Crystal & Symmetry & Case & Functional & DOS within ~0.4 eV of E$_F$ [states/eV per atom] \\
\hline
Zr2TaSe5Te & P1 & neutral Ta interstitial, 36-atom cell & TM & 0.436 \\
Ca$_2$Rh$_2$SnSiN$_2$ & P2$_1$/m & - & HSE03 & 0.169 \\